Computed values

Crystal, Symmetry, Case, Theory, Remark, Calculated band gap [eV], expt.
CoSe2, Fd-3m, "(001) surface, 4.8 Å film", HSE, -, 0.00, "bulk CoSe2 (pyrite, Pa-3): band gap = 0 eV (a metal, no gap)"
cubic RhInBi(110) surface, F4̄3m, film thickness 16.0 Å, SG4, -, 0.00, -
Sc2TiZnN, P4/mmm, -, HSE, -, 0.00, -
trigonal HfNiAuAl(101̄0) surface, P3̄m1, film thickness 11.0 Å, GGA-PBEsol, -, 0.00, -
β-NaFeO2-type LiInS₂, -, -, HSE, -, 3.34, band gap = 3.59 eV (298 K)
L12 MgPt₃(311) surface, -, film thickness 10.6 Å, HISS, -, 0.00, -
tetragonal SrNi₂Sb₂(100) surface, P4/nmm, film thickness 8.9 Å, MGGAC, -, 0.00, -
tetragonal NbMo₄(100) surface, I4/m, film thickness 3.5 Å, GGA-PBEsol, -, 0.00, -
hexagonal RhZn₂Al₆(101̄0) surface, P6̄2m, film thickness 18.4 Å, HSE, -, 0.00, -
Mn4FePtNi4, -, "(110) film, about 9 Å thick (on the ordered crystal's own axes)", HSE, -, 0.00, -
monoclinic K₂PtSe₂, C2/m, -, PBE0, -, 2.71, -
hexagonal CeSn(101̄0) surface, P6₃/mmc, film thickness 7.5 Å, HSE, doubtful: the gap is so narrow that the bands may be crossed or inverted, 0.05, -
CdI2-type VBr₂, -, "freestanding sheet, N = 4 layers", HSE06+D3, not the ground state, 3.87, -
Y2MnGa3, P63/mmc, "(10-10) surface, 4.8 Å film", r²SCAN+rVV10, -, 0.00, -
tetragonal ordered Mg₀.₄Zn₀.₆S, I4̄m2, -, r²SCAN, -, 3.11, -
tetragonal CaCu₄P₂(001) surface, P4₂/mnm, film thickness 7.5 Å, SOGGA, -, 0.00, -
tetragonal LaPd₄In₂, I4/mmm, -, optB86b-vdW, -, 0.00, -
monoclinic InGaBP₃(010) surface, Cm, film thickness 9.1 Å, GGA-PBEsol, -, 0.94, -
Ba3Ag4In2, C2/m, -, r²SCAN, -, 0.00, -
Sc3Ti3FeBiSb, P-6, -, GGA-PBEsol, -, 0.00, -
hexagonal Zr₃Nb₃Sn₂Pb, P6̄2m, -, HSE03+SOC, -, 0.00, -
monoclinic Ba₃Sr₃Sn₂PbGe₃, C2, -, HSE, -, 0.00, -
TiNbVIr, -, "(110) slab, thickness of about 13 Å, with substitution of the outermost Ir by Co", HSE, -, 0.00, -
orthorhombic Au₄CuGa(010) surface, Cmmm, film thickness 16.3 Å, GGA-PBEsol, -, 0.00, -